First-principles data

DFT-r2SCAN gives an O atom (bonded to 2 Ga; 3.83 Å from the defect) at an O vacancy holding two H (charge +2; as one H on metal and a hydroxyl; the missing O was bonded to 2 Ga and 1 Zn; nearest metals Ga at 1.8 Å, Ga at 1.9 Å, Zn at 2.3 Å, Zn at 2.7 Å and Zn at 3.6 Å) in amorphous Ga-Zn-O with Ga:Zn = 1:2 (remark: not checked against measurements; a learned potential made the glass; without the cell's charged background, about 0.2 eV higher per unit of positive charge; with the core hole its sign may differ) a ΔEB(O 1s, initial state) with respect to the pristine-film O average of -0.76 eV and an initial-state chemical shift of the O 1s XPS binding energy from the same atom's defect-free value of 0.13 eV.

ωB97M(2)//PBE0-D3(BJ) predicts that the gas-phase reaction AuMe3(CNMe) → AuMe3 + CNMe (CNMe: methyl isocyanide) (remark: this method missed its lab check) has a BDE at 298 K of 143.4 kJ/mol.

transition-state theory on HSE06-D3(BJ)//r2SCAN+rVV10 predicts that the reaction Ru(PhEt)(Et-chd) → RuC8H12(H)* + C8H10* (addition of the surface's N-H to its Et-chd ligand and its Ru, with what it took from the surface in brackets, in which further bonds part too; Ru(PhEt)(Et-chd) = (1-ethyl-1,4-cyclohexadiene)(ethylbenzene)ruthenium) on β-Si3N4(0001) surface terminated with 6.0 OH nm⁻² and 6.0 NH nm⁻² (supercell area 1.50 nm², p_gas = 10 Pa) (remark: r2SCAN+rVV10 missed its lab check on sticking probabilities; a by-product's leaving isn't counted; a higher saddle may lie on the way; a lower path may exist; a spin crossing wasn't calculated; other bonds change too; the path runs on past a lower product; the product can fall back, so it assumes a further step that takes 1 s; the slab has a lower form; with estimated vibrations) has a log10(net TOF / s⁻¹) at 150 °C, without competing reactions of -25.0, a log10(net TOF / s⁻¹) at 250 °C, without competing reactions of -23.2, a log10(net TOF / s⁻¹) at 350 °C, without competing reactions of -22.0 and a log10(net TOF / s⁻¹) at 450 °C, without competing reactions of -21.1.

HSE06-D3(BJ)//r2SCAN+rVV10 predicts that the etch reaction NiCl2(s) + 2 SMe2(g) → NiCl2(SMe2)2(g) of NiCl2 (bulk) (space group R-3m) (remark: only r2SCAN+rVV10 has a lab check's verdict; another spin state is close in energy) has a ΔE_overall per atom removed of 0.36 eV.

HSE06 on r2SCAN geometries gives AlN (space group P63mc) (wurtzite structure, in shear on (0001) along [2-1-10], other stresses relaxed) (remark: on a coarse k-mesh that may miss the band edges) an energy gap Eg at the strain of maximum r2SCAN stress of 4.63 eV.

one-shot HSE06 on r2SCAN+rVV10 orbitals and geometries gives a free-standing (100) film of 6 cation layers cut from α-PbO2-type (Pbcn) TiO2 (indexed on a 4.5 × 5.5 × 4.9 Å cell, bare) (remark: this method missed its lab check; the k-mesh can miss a band edge) an IP (bulk VBM, average of both sides) of 8.83 eV.

scalar-relativistic r2SCAN gives the isolated neutral Sn–Ba diatomic system (lowest-lying state found, taken as positive with the positive pole at Ba) a dipole moment function μ(R) at R = 1.4 Å of 6.46 D, a dipole moment function μ(R) at R = 1.5 Å of 6.67 D, a dipole moment function μ(R) at R = 1.6 Å of 6.78 D, a dipole moment function μ(R) at R = 1.8 Å of 6.93 D, a dipole moment function μ(R) at R = 2 Å of 7.17 D and a dipole moment function μ(R) at R = 2.2 Å of 7.57 D.

PBEsol ΔSCF on r2SCAN+rVV10 geometries gives an N atom (in C6H19AlN3; bonded to 2 C and Al) of reacted Al(NMe2)3 (turned into C6H19AlN3 (with H from the slab, on O)) on hydroxylated α-cristobalite SiO2(101) (single silanols, 4.9 OH/nm²) (areal coverage of 0.61 per square nanometer) (remark: not checked against measurements; other products may be lower) a N 1s BE shift referenced to N with 2 C and one Al as bonded neighbours in Al(NMe2)3 vapour of -0.19 eV.

rev-vdW-DF2 gives solid In(Me)3 (molecular solid, space group: P42/n, formula units per primitive cell: 8) (remark: this method missed its lab check on differences between like compounds; the crystal has an imaginary mode; this functional's sublimation energies depend on the pseudopotentials) a static sublimation energy without vibrational contributions of 68.9 kJ/mol, a ΔH_sub(298 K) of 60.9 kJ/mol, a crystal dissociation energy into unrelaxed monomers of 72.7 kJ/mol and a ΔE_relax (isolated molecule, crystal geometry → optimized geometry) of -3.8 kJ/mol.

ωB97M-V//ωB97X-D3(BJ) predicts that the gas-phase dissociation AlH3(OMe2)⁻ (in loosely held pieces) → AlH3⁻ + Me2O (remark: not checked against measurements; the ion is at best metastable; a dipole-bound anion wouldn't show in this basis) has an E_diss at 0 K of 0.19 eV.

PBE0-D3(BJ)//ωB97X-D3(BJ) predicts that the gas-phase dissociative electron attachment e⁻ + ZnCl(hfac) → Zn(hfac)⁻ + Cl (hfac: hexafluoroacetylacetonato) (remark: not checked against measurements) has a 0 K thermochemical limit for the reaction of 2.06 eV.

transition-state theory on r2SCAN+rVV10 with PBEsol's prefactor gives a single Cu adatom on two layers of pseudomorphic Rh on Ir(111) (remark: not checked against measurements; the program warned about an electronic state; the slab's magnetism may be an artefact; the added element's arrangement is assumed; only a scale, as the barrier is under 3 kT) a single-path hopping rate in the most favourable direction at 250 °C of 1.3e+11 s⁻¹ and a single-path hopping rate in the most favourable direction at 400 °C of 2.3e+11 s⁻¹.

scalar-relativistic ωB97M-V predicts that the isolated neutral In–Sn diatomic system (lowest electronic state found, head-on collision, vs. center-of-mass energy) (remark: not checked against measurements) has a minimum approach distance at an energy of 1000 eV of 0.725 Å and a minimum approach distance at an energy of 3000 eV of 0.524 Å.

r2SCAN+rVV10 predicts that the reaction Si-N + H2O → Si-OH + H-N of one molecule with one Si-N bond in Si52N56H16 supercell representing Si-rich amorphous SiN:H with 13 at% H (at one 1.75 Å bond picked for a low transition state, with the attacked Si bonded to 3 N and 1 Si, and the leaving N to 1 H and 2 Si at angles of 109° and 123° to the bond) (remark: this method missed its lab check on reaction energies; the glass is a bond-switching model; the attacked bond doesn't fully break) has a Gibbs energy of reaction ΔrG (25 °C, all partial pressures 1 bar) of -0.54 eV, a Gibbs energy of reaction ΔrG (400 °C, all partial pressures 1 bar) of 0.08 eV and a Gibbs energy of reaction ΔrG (900 °C, all partial pressures 1 bar) of 0.88 eV.

rev-vdW-DF2 gives the Si_Zr antisite 1.1 Å below the Si-terminated ZrSi2(021) surface (axes c < a < b) a z(Si) − z(top atoms of clean surface) of -1.08 Å, a displacement Δr of Si from its nominal lattice site of 0.79 Å, a distance from the Si atom to its nearest Si neighbor of 2.34 Å, a Si Bader charge of -0.12 e and a maximum host-atom displacement Δr_max of 1.00 Å.

r2SCAN+rVV10//rev-vdW-DF2 predicts that AlClI/Al3Ti(110) (Al-terminated) (remark: the same calculation in rev-vdW-DF2 missed its lab check) has a formation energy taking Al(s), HCl(g), HI(g) and H2(g) as the reference states of -3.64 eV.

LAK on r2SCAN geometries gives an O atom (bonded to 1 Ga and 2 Zn; 3.25 Å from the defect) at an O vacancy holding one H (charge -1; as H on metal; the missing O was bonded to 1 Ga and 2 Zn; nearest metals Ga at 1.9 Å, Zn at 2.0 Å, Zn at 2.5 Å, Zn at 3.5 Å and Zn at 3.6 Å) in a-In–Ga–Zn–O with cation ratio In:Ga:Zn = 1:1:4 (remark: such values missed their lab check; a learned potential made the glass; metals trap two of the electrons, and in HSE06 such forms are almost never as stable as charge +1; includes a lasting rearrangement of the glass) a ¹⁷O quadrupole coupling C_Q (eQV_zz/h) of 5.04 MHz.

DFT-HSE06 predicts that Ge on Al's site next to interstitial H in alpha-Al2O3 (space group R-3c) (charge -1, spin 1/2, about C3 symmetry, nucleus: Al with 6 O at 1.90 to 1.93 Å, 2.99 Å from the atom with the most spin) (remark: the isotropic part lacks core polarization) has a ²⁷Al principal hyperfine constant Aii (smallest in magnitude) of -2.42 MHz, a ²⁷Al principal hyperfine constant Aii (middle in magnitude) of -4.61 MHz and a largest-magnitude principal value of the ²⁷Al hyperfine tensor of -4.61 MHz.

r2SCAN on r2SCAN+rVV10 geometries gives a Cl atom (bonded to Ga, and to Ru of the surface; one of 3 alike) of intact adsorbed GaCl3 on clean Ru(0001) (areal coverage of 0.99 per square nanometer) (remark: at best metastable, as a reacted form is lower) a ground-state Bader charge of Cl of -0.54 e, a final-state Bader charge of Cl, including the core-hole charge of -0.01 e and an adsorbate's uptake of Bader electrons in response to core ionisation (overstates the charge transfer) of 0.61.

ωB97X-D3(BJ) predicts that gaseous Ir(CNMe)⁺ (triplet, cation of: (methyl isocyanide)iridium) has an iridium–carbon distance (centre to ligand) of 1.897 Å.

rev-vdW-DF2 predicts that C6H6 adsorbed on Si-terminated tetragonal WSi2(112) (remark: this method missed its lab check) has a ΔE_ads (negative for stable adsorption) of -0.99 eV and a ΔE_form (ref. CH4(g) and H2(g)) of 5.37 eV.

r2SCAN+rVV10 gives the reaction SiH4(g) → SiH3* + H* (dissociative adsorption) at two bonded surface atoms (bare Ge and bare Ge) on otherwise H-terminated Ge(110) (surface supercell of 1.36 nm²) (remark: not checked against measurements) an E_ads before reaction (negative = bound) of -0.29 eV and an energy of the product relative to the separated reactants of -1.62 eV.

DFT-r2SCAN predicts that the Σ11 (332)[1-10] symmetric tilt grain boundary in CsCl-type NiAl has a maximum interstitial hole radius (hole center to nearest nucleus) of 1.89 Å.

r2SCAN+rVV10 gives Ti single atom + V_Se(top) + V_Se(bottom), same column, in free-standing 1H-MoSe2 monolayer (in its adsorbed configuration) a Bader charge on the Ti atom of 1.12 e, a m_Hirshfeld(Ti) of 0.00 μB, a net magnetic moment (spin) of 0 μB and a distance of closest approach between Ti and Mo atoms of 2.53 Å.

a collision-limit estimate on CCSD(T)//PBE0-D3(BJ) predicts that the gas-phase reaction SnMeF3 → SnF3 + Me (remark: not checked against measurements) has a log10(k∞,max/s⁻¹) at 200 °C of -15.7, a log10(k∞,max/s⁻¹) at 300 °C of -9.8 and a log10(k∞,max/s⁻¹) at 400 °C of -5.6.

DFT-HSE06 gives Pb on Sn's site in rutile SnO2 (space group P42/mnm) a dNN(Pb–O) at q = 0 of 2.12 Å and a lead displacement from the lattice site in the 0 charge state of 0.00 Å.

LAK on r2SCAN geometries gives a Zn atom (bonded to 4 O; to 5 O without the defect; 3.77 Å from the defect) at interstitial H (charge -1; as H on metal; nearest metals Ga at 1.6 Å, Ga at 2.4 Å, Zn at 2.5 Å, Zn at 3.0 Å and In at 3.5 Å) in amorphous In-Ga-Zn oxide (In:Ga:Zn = 2:2:1) (remark: such values missed their lab check; a learned potential made the glass; usually not the lowest form at this charge; includes a lasting rearrangement of the glass) a C_Q (e²qQ/h) of ⁶⁷Zn of 9.2 MHz.

r2SCAN-D4//ωB97X-D3(BJ) predicts that the appearance of P⁺ from gas-phase PI under electron impact (co-products: I + 2 e⁻) (remark: not checked against measurements) has a 0 K thermochemical limit for the reaction of 12.96 eV.

PBEsol ΔSCF on HSE06 geometries gives an Al atom (bonded to 5 O at 1.79 to 2.04 Å; 1.7 Å from the defect's centre; 2.0 Å into the amorphous Al2O3 from the interface) at an O vacancy (charge +2; 0.3 Å into the amorphous Al2O3 from the interface) in a stack of amorphous ZrO2 on an amorphous Al2O3 substrate (remark: atoms' shifts narrowly missed their lab check; one small model of the interface; includes a wider rearrangement of the stack; atoms move off their sites; the defect has rebonded away from its first site; the frozen core made Al's shifts 12% off in test molecules) a screening part of the defect-induced Al 2p core-level shift (same atom, with vs. without the defect) of -0.01 eV.

r2SCAN on rescaled PBEsol geometries gives cleavage through a sheet of Zr on Co sites in the (0001) plane of cobalt metal (space group P63/mmc, no. 194) (zirconium sheet concentration 4.78/nm², equivalent to 1 in every 4 primitive planar cells, neutral supercell, split at an interlayer distance of 1.98 Å) (remark: not checked against measurements) a relaxed cleavage energy (sum over both faces) of 3.49 J/m².

transition-state theory on ωB97M(2)//PBE0-D3(BJ) gives the gas-phase reaction Ge(NEtMe)4 + H2O → Ge(NEtMe)3(OH) + HNEtMe (remark: not checked against measurements; the barrier from the reactants' complex may be much higher) a log10(k_obs/s⁻¹) under pseudo-first-order conditions, 100 Pa co-reactant, 200 °C of -5.9, a log10(k_obs/s⁻¹) under pseudo-first-order conditions, 100 Pa co-reactant, 300 °C of -4.4 and a log10(k_obs/s⁻¹) under pseudo-first-order conditions, 100 Pa co-reactant, 400 °C of -3.4.

DLPNO-CCSD(T)/CBS//B3LYP-D4 plus ωB97M-V/SMD solvation gives the aqueous reaction H2O2 + SiH2(SiH3)2 → H2O + SiH(OH)(SiH3)2 (undissociated molecules at 1 mol/L in pure water, no explicit solvent) (remark: checked against only a few measurements) a Gibbs free energy of reaction at 25 °C of -409.6 kJ/mol.